Simulation summary

1. a-SiO2 with an OH site density of 4.1 sites/nm², reaction O-H* + MoOCl4 → O-MoOCl3* + HCl at a full inhibitor layer of acetic acid (bound by AcOH + OH* → C2H3O2* + H2O; 3.4 per nm²), surface cell area 1.45 nm², p = 10 Pa: transition-state theory on rev-vdW-DF2//r2SCAN+rVV10 (remark: not checked against measurements; an unconfirmed saddle; one patch of a glass that a learned potential made; the separated products may be too high; the slab has a lower form; with estimated vibrations) log10(net TOF / s⁻¹) at 250 °C, without competing reactions -16.1, log10(net TOF / s⁻¹) at 400 °C, without competing reactions -12.8, log10(net TOF / s⁻¹) at 550 °C, without competing reactions -10.6
2. a-Al2O3 with an OH site density of 7.2 sites/nm², reaction O-H* + HfCpCl3 → O-HfCl3* + CpH (HfCpCl3 = trichloro(cyclopentadienyl)hafnium), surface cell area 1.11 nm², p = 10 Pa: transition-state theory on r2SCAN+rVV10 (remark: this method missed its lab check on sticking probabilities; a higher saddle may lie on the way; includes a surface proton's move; one patch of a glass that a learned potential made; other bonds change too; the slab has a lower form; with estimated vibrations) log10(net TOF / s⁻¹) at 150 °C, without competing reactions -0.1, log10(net TOF / s⁻¹) at 250 °C, without competing reactions 2.1, log10(net TOF / s⁻¹) at 350 °C, without competing reactions 2.8, log10(net TOF / s⁻¹) at 450 °C, without competing reactions 2.0
3. clean W(110), reaction HfCp2Me2 → Hf(C5H5)2Me* + Me* (HfCp2Me2 = bis(cyclopentadienyl)dimethylhafnium) at a full inhibitor layer of bis(dimethylamino)dimethylsilane (bound by SiMe2(NMe2)2 → SiC4H12N* + C2H6N*; 1.3 per nm²), less one molecule per cell,, surface cell area 1.48 nm², p = 10 Pa: transition-state theory on optB88-vdW//r2SCAN+rVV10 (remark: not checked against measurements; the product can fall back, so it assumes a further step that takes 1 s; with estimated vibrations) log10(net TOF / s⁻¹) at 150 °C, without competing reactions -7.6, log10(net TOF / s⁻¹) at 250 °C, without competing reactions -6.5, log10(net TOF / s⁻¹) at 350 °C, without competing reactions -7.9
4. clean Ru(0001), reaction RuO4 → RuO4* (between the inhibitors) at a full inhibitor layer of butanal (bound by butanal → C4H7O* + ½ H2; 3.8 per nm²), surface cell area 1.57 nm², p = 10 Pa: transition-state theory on rev-vdW-DF2//r2SCAN+rVV10 (remark: not checked against measurements; from a constrained structure, not a true saddle; the adsorbed precursor is ionized, so this holds only at about one per cell; the inhibitors move aside, over an unknown barrier; the top may be a constrained point on the way into the layer; with estimated vibrations) log10(net TOF / s⁻¹) at 150 °C, without competing reactions 2.1, log10(net TOF / s⁻¹) at 250 °C, without competing reactions 1.9, log10(net TOF / s⁻¹) at 350 °C, without competing reactions 1.7
5. bare TiN(100), reaction Mo(PhEt)2 → C16H19Mo* + H* (by C-H scission, on the surface's metal atoms; Mo(PhEt)2 = bis(ethylbenzene)molybdenum) at a full inhibitor layer of butylphosphonic acid (bound by BuPO3H2 → PC4H10O3* + ½ H2; 5.6 per nm²), less one molecule per cell,, 1.78 nm² cell, gas at 10 Pa: transition-state theory on optB88-vdW//r2SCAN+rVV10 (remark: not checked against measurements; from a constrained structure, not a true saddle; its electronic state is in doubt; the final products' energy is unknown; with estimated vibrations) log10(net TOF / s⁻¹) at 150 °C, without competing reactions -31.2, log10(net TOF / s⁻¹) at 250 °C, without competing reactions -25.6, log10(net TOF / s⁻¹) at 350 °C, without competing reactions -21.8
6. clean Cu(111), reaction iPrOH → OiPr* + H* (by O-H scission; iPrOH = isopropanol), surface cell area 0.88 nm², p = 10 Pa: transition-state theory on rev-vdW-DF2//r2SCAN+rVV10 (remark: this method missed its lab check on sticking probabilities; assumes that the H is carried off) log10(net TOF / s⁻¹) at 150 °C, without competing reactions -4.8, log10(net TOF / s⁻¹) at 250 °C, without competing reactions -3.7, log10(net TOF / s⁻¹) at 350 °C, without competing reactions -3.0, log10(net TOF / s⁻¹) at 450 °C, without competing reactions -2.4
7. a-HfO2 with an OH site density of 6.7 sites/nm², reaction Ru(tmm)(CO)3 → Ru(tmm)(CO)2* + CO (Ru(tmm)(CO)3 = tricarbonyl(trimethylenemethane)ruthenium) at a full inhibitor layer of acetylacetone (enol) (bound by Hacac + OH* → C5H7O2* + H2O; 3.3 per nm²), less one molecule per cell,, surface cell area 1.19 nm², p = 10 Pa: transition-state theory on optB88-vdW//r2SCAN+rVV10 (remark: not checked against measurements; from a constrained structure, not a true saddle; one patch of a glass that a learned potential made; with estimated vibrations) log10(net TOF / s⁻¹) at 150 °C, without competing reactions -20.0, log10(net TOF / s⁻¹) at 250 °C, without competing reactions -16.3, log10(net TOF / s⁻¹) at 350 °C, without competing reactions -13.7
8. model native oxide of W: a-WO3, 4.1 OH nm⁻², reaction O-H* + HfCl4 → O-HfCl3* + HCl at a full inhibitor layer of (dimethylamino)trimethylsilane (bound by SiMe3(NMe2) + H* → SiC3H9* + C2H7N; 2.7 per nm²), surface cell area 1.46 nm², p = 10 Pa: transition-state theory on r2SCAN+rVV10 (remark: not checked against measurements; from a constrained structure, not a true saddle; one patch of a glass that a learned potential made; the true top may be higher; with estimated vibrations) log10(net TOF / s⁻¹) at 150 °C, without competing reactions -15.2, log10(net TOF / s⁻¹) at 250 °C, without competing reactions -12.4, log10(net TOF / s⁻¹) at 350 °C, without competing reactions -10.6
9. clean Mo(110), reaction MoO2Cl2 → MoO2Cl* + Cl* at a full inhibitor layer of (diethylamino)trimethylsilane (bound by SiMe3(NEt2) → C4H10N* + SiC3H9*; 1.3 per nm²), less one molecule per cell,, surface cell area 1.54 nm², p = 10 Pa: transition-state theory on optB88-vdW//r2SCAN+rVV10 (remark: not checked against measurements; an upper limit; with estimated vibrations) log10(net TOF / s⁻¹) at 250 °C, without competing reactions 4.2, log10(net TOF / s⁻¹) at 400 °C, without competing reactions 4.2, log10(net TOF / s⁻¹) at 550 °C, without competing reactions 4.1
10. amorphous Si3N4 film surface with NH2 and NH site densities of 4.3 and 4.3 nm⁻², respectively, reaction NH2* + Si(nBu)(OH)3 → C4H11O3Si* + NH3 (Si(nBu)(OH)3 = butyltrihydroxysilane), surface cell area 1.16 nm², p = 10 Pa: transition-state theory on rev-vdW-DF2//r2SCAN+rVV10 (remark: this method missed its lab check on sticking probabilities; its edge-sharing tetrahedra may be unusually reactive; one patch of a glass that a learned potential made; the slab has a lower form; with estimated vibrations) log10(net TOF / s⁻¹) at 150 °C, without competing reactions -1.3, log10(net TOF / s⁻¹) at 250 °C, without competing reactions -1.8, log10(net TOF / s⁻¹) at 350 °C, without competing reactions -2.1, log10(net TOF / s⁻¹) at 450 °C, without competing reactions -2.3
11. model of the native oxide film on cobalt, wurtzite CoO(0001) with bridging OH at a surface density of 5.7 nm⁻², reaction Hf(OiPr)4 → Hf(OiPr)3* + OiPr* (Hf(OiPr)4 = tetraisopropoxohafnium), surface cell area 1.40 nm², p = 10 Pa: transition-state theory on optB88-vdW//r2SCAN+rVV10 (remark: r2SCAN+rVV10 missed its lab check on sticking probabilities; includes a rearrangement of the surface; the product can fall back, so it assumes a further step that takes 1 s; the saddle may be that of another motion; this method nearly closes the oxide's gap; with estimated vibrations) log10(net TOF / s⁻¹) at 150 °C, without competing reactions -3.0, log10(net TOF / s⁻¹) at 250 °C, without competing reactions -2.4, log10(net TOF / s⁻¹) at 350 °C, without competing reactions -2.0, log10(net TOF / s⁻¹) at 450 °C, without competing reactions -1.7
12. a-Ta2O5 with an OH site density of 4.7 sites/nm², reaction O-H* + MoOF4 → O-MoOF3* + HF, surface cell area 1.27 nm², p = 10 Pa: transition-state theory on r2SCAN+rVV10 (remark: this method missed its lab check on sticking probabilities; a lower path may exist; a proton moves first, over the path's highest saddle; includes a surface proton's move; one patch of a glass that a learned potential made; the slab has a lower form; with estimated vibrations) log10(net TOF / s⁻¹) at 150 °C, without competing reactions 4.3, log10(net TOF / s⁻¹) at 250 °C, without competing reactions 4.2, log10(net TOF / s⁻¹) at 350 °C, without competing reactions 4.2, log10(net TOF / s⁻¹) at 450 °C, without competing reactions 4.2